Simulation summary

crystal  symmetry  case  theory  remark  result
epitaxial Ir strained to the in-plane lattice of Fe(100)  -  3-monolayer film  r2SCAN+rVV10  -  work function (WF) 5.67 eV; closest film–substrate contact to Fe, first film layer 2.56 angstrom; Bader partial charge per atom in the first layer -0.46 e; size of the outermost atomic layer's Hirshfeld spin moment, per atom 0.17 μB; d-band centre of the outermost atomic layer, referenced to the Fermi energy -1.98 eV
an adlayer of SiCl on Ru(0001)  -  1.02 nm² cell  rev-vdW-DF2  -  work function at an adsorbate density of 1.0 nm⁻² 5.41 eV; average Bader charge per adsorbate at a coverage of 1.0 nm⁻² 0.38 e; work function at an adsorbate density of 3.9 nm⁻² 5.31 eV; average Bader charge per adsorbate at a coverage of 3.9 nm⁻² 0.44 e; work function at an adsorbate density of 5.9 nm⁻² 5.21 eV; average Bader charge per adsorbate at a coverage of 5.9 nm⁻² 0.45 e
adlayer of dmap on Ni(111)  -  1.32 nm² cell, dmap: 1-dimethylamino-2-propoxide  rev-vdW-DF2  a forced packing, past saturation  work function at an adsorbate density of 4.5 nm⁻² 3.41 eV; average Bader charge per adsorbate at a coverage of 4.5 nm⁻² -0.53 e
(CH3)3CN on Mo(110)  -  1.75 nm² surface supercell  rev-vdW-DF2  -  work function at an adsorbate density of 2.3 nm⁻² 3.71 eV; average Bader charge per adsorbate at a coverage of 2.3 nm⁻² -0.95 e; work function at an adsorbate density of 2.9 nm⁻² 3.50 eV; average Bader charge per adsorbate at a coverage of 2.9 nm⁻² -0.95 e; work function at an adsorbate density of 3.4 nm⁻² 3.29 eV; average Bader charge per adsorbate at a coverage of 3.4 nm⁻² -0.96 e
CH2CHCHCH2 on Ir(211)  -  1.09 nm² surface supercell  rev-vdW-DF2  -  work function at an adsorbate density of 3.7 nm⁻² 4.06 eV; average Bader charge per adsorbate at a coverage of 3.7 nm⁻² -0.27 e
initially bare NiSi(010), in the setting Pnma, whose b is the shortest axis, after adsorbing 0.9 Br per nm²  -  1.13 nm² cell  RPBE//r2SCAN+rVV10  the starting surface has a lower form  work function (WF) 4.71 eV; ΔΦ relative to the unmodified surface 0.17 eV
bare Cu(111)  -  full inhibitor layer of methoxytrimethylsilane (bound by SiMe3(OMe) → SiC4H11O* + ½ H2), 1.48 nm² cell, 2.7 molecules per nm²  r2SCAN+rVV10  the full layer is bonded otherwise than a lone molecule; the full layer is unfavourable at 200 °C and 100 Pa; this layer may not form  surface work function 3.21 eV
TiSi2  Cmcm  free-standing 0.53 nm thick (001) film, 3 atomic layers  PBEsol on rescaled r2SCAN geometries  this method missed its lab check on elements' work functions  WF 4.51 eV
epitaxial Cu strained to the in-plane lattice of Fe(100)  -  1-monolayer film  r2SCAN+rVV10  -  work function (WF) 4.63 eV; closest film–substrate contact to Fe, first film layer 2.48 angstrom; Bader partial charge per atom in the first layer -0.19 e; size of the outermost atomic layer's Hirshfeld spin moment, per atom 0.05 μB; d-band centre of the outermost atomic layer, referenced to the Fermi energy -2.65 eV
cubic IrAl  Pm-3m, no. 221  freestanding (110) thin film (t = 0.64 nm), 3 atomic planes, ordered array of 7.9 N adatoms per nm² on the upper surface  PBEsol on rescaled r2SCAN geometries  this method missed its lab check on elements' work functions  mean work function φ (upper and lower surfaces) 5.52 eV
pseudomorphic Hf on single-layer WS2  -  3-monolayer film  r2SCAN+rVV10  -  work function (WF) 4.44 eV; closest film–substrate contact to S, first film layer 2.55 angstrom; size of the outermost atomic layer's Hirshfeld spin moment, per atom 0.70 μB; d-band centre of the outermost atomic layer, referenced to the Fermi energy 1.77 eV
cubic Pt  Fm-3m, no. 225  free-standing [110] nanowire (d = 1.26 nm), periodic cell containing 23 atoms  PBEsol  this method missed its lab check on elements' work functions  WF 5.58 eV
MoP  P-6m2  free-standing 1.12 nm thick (10-10) film, 8 atomic layers, unlike faces with the top one P-terminated  RPBE on rescaled r2SCAN geometries  this method missed its lab check on elements' work functions  mean work function φ (upper and lower surfaces) 4.63 eV
Al-terminated γ-TiAl(110) bearing a N(CH3)3 adlayer  -  1.37 nm² surface supercell  rev-vdW-DF2  -  work function at an adsorbate density of 0.7 nm⁻² 3.48 eV; average Bader charge per adsorbate at a coverage of 0.7 nm⁻² -0.12 e; work function at an adsorbate density of 1.5 nm⁻² 2.90 eV; average Bader charge per adsorbate at a coverage of 1.5 nm⁻² -0.13 e; work function at an adsorbate density of 2.2 nm⁻² 2.52 eV; average Bader charge per adsorbate at a coverage of 2.2 nm⁻² -0.15 e
initially bare W(110), after adsorbing 28.3 O per nm²  -  0.85 nm² cell  RPBE//r2SCAN+rVV10  a rebuilt layer, which a real surface needn't reach; r2SCAN+rVV10 missed its lab check on level shifts  work function (WF) 6.55 eV; ΔΦ relative to the unmodified surface 1.91 eV
NiSi2  Fm-3m  free-standing 0.45 nm thick (100) film, 3 atomic layers, both faces Si-terminated  RPBE on rescaled r2SCAN geometries  this method missed its lab check on elements' work functions  WF 4.58 eV